DFT results

Mn3Fe8Si5 [Pm-3m] was studied in r²SCAN, where its volume equals 10.6 Å³ per atom.
Within r²SCAN, MnAu4 [Immm] is found to have a field gradient Vzz (Mn) of -0.62 ×10²¹ V/m², a field gradient's asymmetry (Mn) of 0.24, a quadrupole coupling size (Mn) of 4.93 MHz and a highest NQR line (Mn) of 1.46 MHz.
Within r²SCAN, Ca2NbN3 [Cmc21] is found to have a field gradient Vzz (Ca) of -0.151 ×10²¹ V/m², a field gradient's asymmetry (Ca) of 0.62, a quadrupole coupling size (Ca) of 0.149 MHz, a highest NQR line (Ca) of 0.031 MHz, a field gradient Vzz (Nb) of 12.0 ×10²¹ V/m² and a field gradient's asymmetry (Nb) of 0.14.
Within r²SCAN, Mo2FeB2 [Immm] is found to have a mean Bader basin volume (Mo) of 12.6 Å³, a mean Bader basin volume (Fe) of 9.9 Å³ and a mean Bader basin volume (B) of 8.3 Å³.
Within r²SCAN, ScNbPd2Sn2 [Pmn21] is found to have a volume of 20.6 Å³ per atom.
Within r²SCAN, NdPtSi [I41md] is found to have a plasma frequency of 3.57 eV, a rms Fermi velocity of 3.90 ×10⁵ m/s, a resistivity times mean free path of 16.8 ×10⁻¹⁶ Ω m², a lowest plasma frequency of 3.39 eV, a highest plasma frequency of 3.66 eV and a resistivity times mean free path along best axis of 15.5 ×10⁻¹⁶ Ω m².
Within r²SCAN, Cu2Au8Al [C2/m] is found to have a states at the Fermi level of 0.27 per eV per atom.
Within r2SCAN+SOC, RbB3H8 [Cmcm] is found to have a r2SCAN gap with the coupling of 6.29 eV.
LiCaPdF6 [P42nm] was studied in r²SCAN, where its electron density of states mass equals 6.6 m_e, its effective density of conduction states at 300 K equals 4.3e+20 per cm³, its distance to the next conduction band of its spin equals 0.00 eV, its distance to the conduction bottom of the other spin equals 0.55 eV, its hole density of states mass equals 32 m_e and its effective density of valence states at 300 K equals 4.6e+21 per cm³.
Within r2SCAN+U, Mn3SnO8 [P2] is found to have a mean Bader basin volume (Mn) of 6.7 Å³, a mean Bader basin volume (Sn) of 9.5 Å³ and a mean Bader basin volume (O) of 11.0 Å³.
Within r²SCAN, NaCoTiSe3 [P21/m] is found to have a mean spins with what they induce (Co) of 2 μB.
SrIn [Fdd2] was studied in r²SCAN, where its states at the Fermi level equals 0.16 per eV per atom.
Within r²SCAN, CaPt4Bi [F-43m] is found to have a colour CIELAB (L*) of 76, a colour CIELAB (a*) of 8, a colour CIELAB (b*) of -4 and a colour CIELAB (C*) of 9.
Within r²SCAN, ScZrZn [Cmcm] is found to have a formation energy of -0.20 eV per atom.
Within r2SCAN+rVV10, Pb7PoBr12 [R-3] is found to have an energy above hull of 70 meV/atom, a cohesive energy of 3.01 eV/atom, a density of 5.64 g/cm³ and a formation energy with spin-orbit coupling of -0.813 eV/atom.
Within r2SCAN+rVV10, C7NBrF4 [Pna21] is found to have an electron mass (along b) of 2.8 m_e, an electron mass (along c) of 4.7 m_e and an electron mass (along a) of 24 m_e.
Fr4CrTe4 [I-42m] was studied in r2SCAN+rVV10, where its formation energy equals -0.90 eV per atom.
Ba2(CN2)BrCl [Cm] was studied in r2SCAN+rVV10, where its bulk over shear modulus equals 3.57, its longitudinal sound speed equals 3.67 km/s, its transverse sound speed equals 1.66 km/s, its mean sound speed equals 1.87 km/s, its Debye temperature equals 189 K and its minimum lattice thermal conductivity equals 0.45 W/(m K).
Sc2NbCo5Si2 [P4/mbm] was studied in r²SCAN, where its volume equals 13.6 Å³ per atom.
Within r²SCAN, MgZn2-type DyTc2 (remark: elastically unstable) is found to have a density of 10.9 g/cm³.
Within r²SCAN, YScCu3 [Cmcm] is found to have a nearest neighbours (Cu–Cu) of 2.42 Å, a nearest neighbours (Sc–Cu) of 2.70 Å and a nearest neighbours (Y–Cu) of 2.98 Å.
Within r²SCAN, CoNi3Al4 [P4/mmm] is found to have an elastic constant (C11) of 242 GPa, an elastic constant (C12) of 142 GPa, an elastic constant (C13) of 141 GPa, an elastic constant (C33) of 261 GPa, an elastic constant (C44) of 138 GPa and an elastic constant (C66) of 140 GPa.
Within r²SCAN, ZrAuZn [P63/mmc] is found to have a calculated band gap of 0.00 eV.
Within r2SCAN+rVV10, Rb2GaAlS4 [Fddd] is found to have an energy above hull of 47 meV/atom, a cohesive energy of 3.95 eV/atom and a density of 2.96 g/cm³.
Ca3NbO6 [R-3] was studied in r²SCAN, where its mean Bader charge (Ca) equals 1.59 e, its mean Bader charge (Nb) equals 2.87 e and its mean Bader charge (O) equals -1.27 e.
Hf4RhGa [I422] was studied in r²SCAN, where its volume equals 19.2 Å³ per atom.
Within r²SCAN, Ba2Pd3GaSn4 [P-4m2] is found to have a reflectance (450 nm) of 40 %, a reflectance (550 nm) of 57 %, a reflectance (633 nm) of 66 % and a reflectance (650 nm) of 67 %.
Within r²SCAN, Y6Al2Bi [Immm] is found to have a mean Bader basin volume (Y) of 23.6 Å³, a mean Bader basin volume (Al) of 35.1 Å³ and a mean Bader basin volume (Bi) of 46.8 Å³.
NaTl(SeO4)2 [C2/m] was studied in r²SCAN, where its electrons per atom (filled shells, O 2p) equals 4.9 and its band centre from the valence band top (filled shells, O 2p) equals -2.23 eV.
Within r2SCAN+rVV10, RbNaTl2Cl4 [P2/m] is found to have a quadrupole coupling size (Na) of 0.537 MHz and a highest NQR line (Na) of 0.289 MHz.
Within r²SCAN, TlSr2Al2F11 [I4/mmm] is found to have an electrons per atom (filled shells, Tl 6s) of 1.9, a band centre from the valence band top (filled shells, Tl 6s) of -0.94 eV, an electrons per atom (filled shells, Tl 6p) of 0.3, a band centre from the valence band top (filled shells, Tl 6p) of -2.93 eV, an electrons per atom (filled shells, Al 3p) of 0.5 and a band centre from the valence band top (filled shells, Al 3p) of -3.93 eV.
Within r²SCAN, TiVC [Pnma] is found to have a permittivity at 633 nm (ε1) of 5.5 and a permittivity at 633 nm (ε2) of 20.